Computed values

We ran PBE on the Ta<sub>Sb</sub><sup>0</sup> defect (site 1 of 2) in Mn<sub>3</sub>Ta<sub>3</sub>Sb<sub>2</sub> (space group Pmm2) (32-atom cell, from the pure elements) and found that its formation energy is 0.08 eV.
When a Pd<sub>2</sub>LiSb(110) slab (space group Fm-3m) (9.0 Å film) is calculated with WC, the density of states within about 0.2 eV of the Fermi level is 0.489 states/eV per atom.